Sc3TeS in P21/m
functional: r2SCAN meta-GGA
principal EFG component Vzz at the Te site: 12.6 ×10²¹ V/m²
EFG asymmetry parameter η at the Te site: 0.12
principal EFG component Vzz at the S site: 1.89 ×10²¹ V/m²
EFG asymmetry parameter η at the S site: 0.64
size of the S NMR quadrupolar coupling CQ: 3.17 MHz
highest S NQR frequency: 1.69 MHz